Cs2HgSbBr6 (Fm-3m, no. 225)
functional: r2SCAN+rVV10, from the Fermi surface
directionally averaged Drude plasma energy: 2.60 eV

PbMo6S8 (R-3), (21-31) surface
functional: r2SCAN
specific surface energy: 0.5 J/m^2

KNa3Hf2O6 (P6_3/mcm, no. 193)
functional: r2SCAN
volume per atom: 13 Å3/atom

NbMo5 (Cmmm)
functional: r2SCAN+rVV10
energy width of the hyperbolic regime: 0.00 eV
C*: 1
lightness index L*: 82
CIELAB a*: 1
yellowness (b*): -1
smallest principal plasma frequency ħω_p: 7.45 eV

Sr2V3O9 (Cc, no. 9)
functional: r2SCAN
formation enthalpy: -3.0 eV/atom

antiperovskite Sc3InN (Pm-3m)
functional: r2SCAN
charge-current spin polarization Pj (majority spin positive): 0.00 %
ωp,min over all directions: 2.96 eV
maximum plasma frequency over all directions: 2.96 eV
resistivity–MFP product: 19.9 10⁻¹⁶ Ω m²
best-axis ρλ product: 19.9 10⁻¹⁶ Ω m²
highest ρλ among the transport axes: 19.9 10⁻¹⁶ Ω m²

V3N2 (R-3c, no. 167)
functional: r2SCAN
minimum over directions of the phonon-limited resistivity ρ at room temperature (r2SCAN, with SOC correction if any): 52.96 uOhm cm

Sb2Se3 (R-3m, no. 166)
functional: HSE06+D3
magnetic moment: 0.0 μ_B/atom

Mg2CdZn2Te5 (I-4m2, no. 119)
functional: strained cells' levels (r2SCAN, without spin-orbit coupling)
electron deformation potential: 4.7 eV

CaYCuAs2 (P6_3mc, no. 186)
functional: r2SCAN
volumetric mass density: 5.19 g/cm3
signed distance to the hull of all other phases (positive above): 25 meV/atom
atomisation energy per atom: 4.44 eV/atom
DOS(EF): 0.02 per eV per atom

Ta2Si (I4/mcm, no. 140)
functional: r2SCAN
r2SCAN superconducting coherence length in the clean limit: 1465 nm
clean-limit London penetration depth (r2SCAN): 64 nm
product λ⟨ω²⟩ of EPC constant and mean square phonon frequency: 147.4 meV²
logarithmic average phonon frequency ω_log in r2SCAN: 15.3 meV

MgHgCd2Te4 (I-42m)
functional: r2SCAN+rVV10
lattice thermal conductivity κa at room temperature from r2SCAN BTE calculations: 1.32 W m-1 K-1
b-axis κl at room temperature obtained by solving the BTE with the r²SCAN functional: 1.32 W m-1 K-1
c-axis phonon thermal conductivity κph at room temperature (Boltzmann transport equation, r²SCAN meta-GGA): 1.26 W m-1 K-1
phonon mean free path at 50% cumulative lattice thermal conductivity at room temperature (BTE, r2SCAN): 54.3 nm
isotopically pure average lattice thermal conductivity at room temperature (r2SCAN, BTE): 1.30 W m-1 K-1
four-phonon contribution to the total scattering rate of heat-carrying phonons at room temperature (BTE, r2SCAN): 31.6 %

α-ZnP2
functional: fully quasi-harmonic phonons in HSE06 (with r2SCAN's k-mesh correction)
HSE06 fully quasi-harmonic mean linear CTE at room temperature: 7.0 ×10⁻⁶ K⁻¹

TbPt2Cu3 (P6/mmm, no. 191), (11-21) face
functional: r2SCAN
workfunction: 4.2 eV

TiCuSi (Pnma, no. 62)
functional: r2SCAN
bulk modulus K: 161 GPa

CaPdIn4 (Cmcm)
functional: r2SCAN
volumetric mass density: 7.10 g/cm3
signed distance to the hull of all other phases (positive above): 11 meV/atom
atomisation energy per atom: 3.16 eV/atom
DOS(EF): 0.32 per eV per atom